Formula  Case  Functional  Remark  Result
am-SiO2 with a surface OH concentration of 4.1 per nm²  C atom (in C4H12NSi; bonded to N and 3 C) of the adsorbed product of the step O-H* + SiH2(NHtBu)2 → O-SiH2(NHtBu)* + tBuNH2, adsorbate coverage of 0.69 per nm²  PBEsol ΔSCF on r2SCAN+rVV10 geometries  not checked against measurements; one small patch, and a learned potential made the glass; the surface is metastable, as it has a lower form; the product may have lower forms  core-level C 1s binding-energy shift (relative to C bonded to N and 3 C in gaseous SiH2(NHtBu)2) 0.14 eV
bare (110)-oriented molybdenum surface  C atom (in C4H12N2Ti; bonded to 3 H and N; C-N 1.46 Å; one of 3 alike) of the adsorbed product of the step Ti(NMe2)3* → Ti(NMe2)2* + NMe2* (earlier: Ti(NMe2)4 dissociates at its bond to NMe2), adsorbate coverage of 0.89 per nm²  RPBE ΔSCF on r2SCAN+rVV10 geometries  not checked against measurements; the product may have lower forms  core-level C 1s binding-energy shift (relative to C bonded to 3 H and N in gaseous Ti(NMe2)4, a mean over 8 such atoms, after adding the adsorbate-free surface's work function) -0.81 eV
am-HfO2 with a surface OH concentration of 6.7 per nm²  C atom (bonded to 3 H and C; one of 2 alike) of intact adsorbed SiH3(NEt2), adsorbate coverage of 0.84 per nm²  r2SCAN ΔSCF on r2SCAN+rVV10 geometries  not checked against measurements; one small patch, and a learned potential made the glass  core-level C 1s binding-energy shift (relative to C bonded to 3 H and C in gaseous SiH3(NEt2)) -1.04 eV; initial-state part of the C 1s shift (relative to C bonded to 3 H and C in gaseous SiH3(NEt2)) 0.16 eV; final-state (screening) part of the C 1s shift (relative to C bonded to 3 H and C in gaseous SiH3(NEt2)) -1.20 eV